Computed values

Compound & Case & Method & Remark & Bond dissociation energy at 0 K [eV] \\
\hline
gas-phase dissociation SiH3(OtBu) → SiH2(OtBu) + H & - & PBE0-D3(BJ)//ωB97X-D3(BJ) & not checked against measurements & 3.69 \\
WCl₅(AsH₃)(g) dissociating to WCl₅(g) and AsH₃(g) & - & r2SCAN-D4//ωB97X-D3(BJ) & not checked against measurements & 0.45 \\
gas-phase dissociation SnMe3(OiPr) → SnMe3 + OiPr & - & PBE0-D3(BJ)//ωB97X-D3(BJ) & not checked against measurements & 3.39 \\
cleavage of the SiH₂Br–I bond in gas-phase SiH₂BrI & - & r2SCAN-D4//ωB97X-D3(BJ) & not checked against measurements & 3.03 \\
cleavage of the SeOCl–Cl bond in gas-phase SeOCl₂ & - & CCSD(T)//ωB97X-D3(BJ) & not checked against measurements & 2.20 \\
gas-phase dissociation Ir(Me-amd)2 → Ir(Me-amd) + Me-amd & Me-amd: N,N'-dimethylacetamidinato & ωB97M-V//ωB97X-D3(BJ) & not checked against measurements & 5.01 \\
the gas-phase dissociation MgCl(NHMe) → MgCl + NHMe & - & B2GP-PLYP-D3(BJ)//ωB97X-D3(BJ) & not checked against measurements & 3.09 \\
cleavage of the ReOCl₂–O bond in gas-phase ReO₂Cl₂ & - & CCSD(T)//ωB97X-D3(BJ) & not checked against measurements; some of this molecule's thresholds have a large triples correction & 5.66 \\
LaCl₃(PH₃)(g) dissociating to LaCl₃(g) and PH₃(g) & - & PBE0-D3(BJ)//ωB97X-D3(BJ) & not checked against measurements & 0.69 \\
gas-phase dissociation SiMe(OH)2 → SiMe(OH) + OH & - & PBE0-D3(BJ)//ωB97X-D3(BJ) & not checked against measurements & 3.96 \\
OAc(g) dissociating to CO₂(g) and CH₃(g) & parent molecule: the neutral radical of the acetato ligand & B2GP-PLYP-D3(BJ)//ωB97X-D3(BJ) & not checked against measurements & -0.70 \\
gas-phase dissociation EtCOMe → CH3CH2CO + CH3 & parent molecule: 2-butanone & ωB97M-V//ωB97X-D3(BJ) & not checked against measurements & 3.59 \\
gas-phase diatomic TaH dissociating to Ta + H & - & ωB97M-V//ωB97X-D3(BJ) & not checked against measurements; a ground state's spin is unsure; an atom's spin-orbit lowering may be too small & 2.33 \\
gas-phase dissociation Te(OH)(OiPr) → Te(OiPr) + OH & - & ωB97M-V//ωB97X-D3(BJ) & not checked against measurements & 2.82 \\
cleavage of the CClI₂–H bond in gas-phase CHClI₂ & - & B2GP-PLYP-D3(BJ)//ωB97X-D3(BJ) & not checked against measurements & 3.80 \\
gas-phase dissociation BHMe2 → BMe2 + H & - & r2SCAN-D4//ωB97X-D3(BJ) & not checked against measurements & 4.19 \\
the gas-phase dissociation NEtMe2 → CH3N(CH2)CH2CH3 + H & parent molecule: ethyldimethylamine & ωB97M-V//ωB97X-D3(BJ) & not checked against measurements & 3.87 \\
gas-phase dissociation ZrCl4(thf) → ZrCl3(thf) + Cl & thf: tetrahydrofuran & ωB97M-V//ωB97X-D3(BJ) & not checked against measurements & 4.72 \\
gas-phase dissociation TiCpBr → TiBr + Cp & - & ωB97M-V//ωB97X-D3(BJ) & not checked against measurements & 4.63 \\
gas-phase dissociation InH2(OiPr) → InH2 + OiPr & - & PBE0-D3(BJ)//ωB97X-D3(BJ) & not checked against measurements & 3.21 \\
cleavage of the ScBr(NH₂)–Br bond in gas-phase ScBr₂(NH₂) & - & PBE0-D3(BJ)//ωB97X-D3(BJ) & not checked against measurements & 4.67 \\
cleavage of the Co(OH)₂–O bond in gas-phase CoO(OH)₂ & - & r2SCAN-D4//ωB97X-D3(BJ) & not checked against measurements & 3.47 \\
cleavage of the MoF₄–Cl bond in gas-phase MoF₄Cl & - & r2SCAN-D4//ωB97X-D3(BJ) & not checked against measurements & 3.01 \\
cleavage of the GaHCl–F bond in gas-phase GaHFCl & - & ωB97M-V//ωB97X-D3(BJ) & not checked against measurements & 5.41 \\